1. IrCrCaGe₂ (space group I-4m2): PBEsol magnetic moment per atom 0.5 μB/atom
2. NiPdCo₂Fe₄ (space group P4mm), at 6 gigapascals: PBEsol magnetic moment per atom 1.9 μB/atom
3. AlFeMn₁₄ (space group Amm2): r2SCAN magnetic moment per atom 3.4 μB/atom
4. VOCl (vanadium(III) oxychloride), nanosheet, under an in-plane biaxial strain of +2.4%: r2SCAN magnetic moment per atom 0.7 μB/atom
5. VO2 (space group Cmcm), +0.75% biaxial strain in the (001) plane: PBEsol magnetic moment per atom 0.3 μB/atom
6. HfFeMnSi₂ (space group I-4m2): LDA magnetic moment per atom 0.5 μB/atom
7. Mn₂CuSe₄ (space group Fd-3m), noncoplanar tetrahedral spin state: HSE06 magnetic moment per atom 0.0 μB/atom
8. C₂₀H₁₂N₄NiS₈ (space group P-1): rVV10 magnetic moment per atom 0.0 μB/atom
9. Ni₈N (space group Fm-3m), +1.5% uniaxial deformation along [001]: LAK magnetic moment per atom 0.6 μB/atom
10. In₃Fe₂ (space group P-3m1): PBEsol+SOC magnetic moment per atom 0.8 μB/atom
11. Mn4FeRu3Ni4Ga4 (space group P-43m): PBEsol magnetic moment per atom 1.0 μB/atom
12. Zn₃Mn₂Zr (space group P4/mmm), ε_biax = -2% in the (001) plane: N12 magnetic moment per atom 0.0 μB/atom
13. Rh₉CrV₂ (space group P4/mmm), using the V₂CrCo₉ cell parameters: PBEsol magnetic moment per atom 0.0 μB/atom
14. FeTe (iron telluride) (space group P6₃/mmc): LDA magnetic moment per atom 1.1 μB/atom
15. RuMn₇ (space group I4/mmm), using the V₇Ru cell parameters: LDA (VWN) magnetic moment per atom 1.3 μB/atom
16. RhPrSi (space group P4/nmm): HISS magnetic moment per atom 0.8 μB/atom
17. PrAg2Ga2 (space group I4/mmm): PBEsol magnetic moment per atom 0.5 μB/atom
18. Li2NiPbO4 (space group P2/m): HSE06 magnetic moment per atom 0.2 μB/atom
19. Ti₂CoO₄ (space group Fd-3m): PBEsol magnetic moment per atom 0.2 μB/atom
20. Ni₉ScMg₂ (space group R-3m), (0001) biaxial strain, ε∥ = +2%, ε⊥ = 0: PBEsol magnetic moment per atom 0.2 μB/atom
21. Fe3CuPtNi7 (space group Pmmm): r2SCAN+rVV10 magnetic moment per atom 1.2 μB/atom
22. Rh₂CrCa (space group P4/mmm), at 12 gigapascals: PBEsol+SOC magnetic moment per atom 0.5 μB/atom
23. CuCoTi₄ (space group P4/mmm): r2SCAN magnetic moment per atom 0.1 μB/atom
24. hexagonal SnMn₃: PBEsol magnetic moment per atom 1.2 μB/atom